Calculated properties

Au9InSn2 (P-6m2, No. 187), -3% biaxial strain in the (0001) plane | r2SCAN meta-GGA | mean atomic volume: 20.4 A^3/atom
Zn6MnO8 (Fm-3m, No. 225) | MACE-MPA-0 (machine-learned potential) (remark: without LO-TO splitting) | highest Γ-point phonon frequency: 561 cm⁻¹
ordered TiS1.25Se0.5Te0.25 (P3m1, No. 156), on the lattice of Mo4S5Se2Te | TASK | magnetization M: 0.08 μ_B/atom
AuPd2CuSn2 (P3m1) | HSE06 hybrid DFT | mean atomic volume: 17.0 A^3/atom
K2HfTaO6 (I4/mmm, No. 139) | GGA-PBEsol | mean atomic volume: 13.4 A^3/atom
In2SnC (P63/mmc) | PET-OMAD-S (machine-learned potential) | ΔEf: 0.68 eV atom⁻¹
ordered Ge0.5Si3.5C (Imm2, No. 44), +2.25% shear strain between [010] and [001] | PET-OMat-S (machine-learned potential) | strain energy: 2.377 meV atom⁻¹ | shear stress σs: 2.157 GPa
anatase TiO2 (I4_1/amd, No. 141), +1.5% shear strain between [001] and [110] | GGA-PBEsol | strain energy: 0.371 meV atom⁻¹ | shear stress σs: 0.685 GPa